DFT results

formula, case, functional, remark, result
a free-standing (011) film of 8 cation layers cut from polar orthorhombic (Pca21) ZrO2, "polar axis c, in-plane lattice relaxed, with areas as cut, with 1 × (OH⁻ added on the positive face and H⁺ added on the negative face) per 38 Å² cell", LDA on r²SCAN+rVV10 geometries, not checked against measurements, "surface energy σ (mean of both faces, relative to the crystal and free H2O at 0 K) 1.1 J/m2; energy measured from the monoclinic (P21/c) bulk and a reservoir of free H2O at 0 K 375.0 meV per cation; E_rel of the parent crystal (reference: bulk monoclinic P21/c) 40.1 meV per cation"
a free-standing (001) film of 8 cation layers cut from polar orthorhombic (Pca21) HfO2, "polar axis c, with 1 × (OH⁻ added on the positive face and H⁺ added on the negative face) per 26 Å² cell", HSE06 on r²SCAN+rVV10 geometries, not checked against measurements, "surface energy σ (mean of both faces, relative to the crystal and free H2O at 0 K) 1.3 J/m2; energy measured from the monoclinic (P21/c) bulk and a reservoir of free H2O at 0 K 334.9 meV per cation; E_rel of the parent crystal (reference: bulk monoclinic P21/c) 72.4 meV per cation"
free-standing (211) slab of antipolar orthorhombic (Pbca) Hf0.5Zr0.5O2 with 2 cation layers, "indexing cell: 10.0 × 5.2 × 5.1 Å, cation order: alternating Hf/Zr planes, adsorbates: none", r²SCAN+rVV10, not checked against measurements; it may have no barrier to the lower form; only metastable, surface energy σ (mean of both faces) 1.5 J/m2; total energy relative to the bulk m-phase (P21/c) 1105.0 meV per cation; ΔE above the lowest-energy configuration found for the same film 44 meV per cation; absolute value of the vacuum-level discontinuity across the film 0.03 eV